DFT results

| compound | symmetry | case | method | remark | result |
|---|---|---|---|---|---|
| Sc4InGaC2 | R-3m | - | PET-MAD-S 1.6 (machine-learned potential) | - | formation energy from the elements -0.69 eV per atom |
| TiCo4Ge3 | I4/mmm | - | DFT (r2SCAN) | - | total magnetic moment per atom 0.48 Bohr magnetons per atom |
| SnPt2SSe5 | P3m1 | (0001) plane strained biaxially by -1.2% | HSE06+D3 | - | lattice strain perpendicular to the (0001) planes 2.118 % |
| NbMo2CrN2 | P4mm | - | hybrid DFT (HSE06) | doubtful | maximum local spin moment 2.609 Bohr magnetons |